Formula; Space group; System; Theory; Remark; Result
V3Cr4; R-3; at a pressure of 2.5 GPa; GGA-PBEsol; -; D(E) averaged from about 0.4 eV below to about 0.4 eV above E_F 0.840 states/eV per atom
As8Te3; R-3m; -4.5% equibiaxial strain in (0001); rev-vdW-DF2; -; "D(E) averaged from about 0.4 eV below to about 0.4 eV above E_F 0.286 states/eV per atom; E_strain 31.52 meV atom⁻¹; mean in-plane stress (negative in compression) -4.271 GPa"
AgCu2O4; Imma; -0.5% equibiaxial strain in (010); GGA-PBEsol; -; "D(E) averaged from about 0.4 eV below to about 0.4 eV above E_F 0.465 states/eV per atom; E_strain 0.398 meV atom⁻¹; mean in-plane stress (negative in compression) -0.654 GPa"
Re2Co3Zn; P-3m1; -; r²SCAN; -; "D(E) averaged from about 0.4 eV below to about 0.4 eV above E_F 0.595 states/eV per atom; degree of spin polarisation around E_F 28.55 %; maximum local spin moment 1.735 Bohr magnetons"
HfTa3Si2C6; P3m1; -; LDA; -; D(E) averaged from about 0.4 eV below to about 0.4 eV above E_F 0.266 states/eV per atom
Zr2Pt2Se5Te3; P3m1; -; LDA; -; D(E) averaged from about 0.4 eV below to about 0.4 eV above E_F 0.341 states/eV per atom
Mg5MnPt6; Immm; -; HSE12; not the ground state; "D(E) averaged from about 0.4 eV below to about 0.4 eV above E_F 0.173 states/eV per atom; degree of spin polarisation around E_F -9.29 %; maximum local spin moment 4.493 Bohr magnetons"
Sn2WMoTe8; P3m1; -; r2SCAN+rVV10; -; D(E) averaged from about 0.4 eV below to about 0.4 eV above E_F 0.359 states/eV per atom